Calculated properties

formula & symmetry & system & method & remark & result \\
\hline
Cu4Cd2SnSiS2Se6 & Cm & +3% uniaxial deformation along [001] & DFT (r2SCAN) & - & E_strain 4.060 meV per atom; stress along the uniaxial loading direction (positive for tension) 1.949 GPa \\
CoCu2Al4 & C2/m & (001) biaxial strain, ε = +1% & EAM (force field) & doubtful: it relaxed to a cell whose proportions differ from the given one's by over 8% & volume 14.7 A^3/atom \\
AuGaGeSe4 & I-4 & - & DFT (PBEsol) & - & directional harmonic mean hole mass ⟨1/mh*⟩⁻¹ 0.163 m₀; Hill-averaged shear modulus GH 21.26 GPa; Hill Young's modulus EH 54.06 GPa; C11 55.73 GPa; C12 27.76 GPa \\
C6H8P2O4 & P2_1/c & - & HSE06+D3(BJ) & - & formation enthalpy -0.35 eV per atom \\